Q: What does DFT (r2SCAN) give for Al-site Sc at the [001] symmetric tilt Σ5 (310) boundary in the L1₂ intermetallic Al3Sc (substituting for Al 2.2 Å from the boundary plane, one antisite atom per 1.06 nm²) (remark: not checked against measurements)?
A: The ΔE_seg from a substitutional site in bulk Al3Sc (negative = attractive) is -0.70 eV.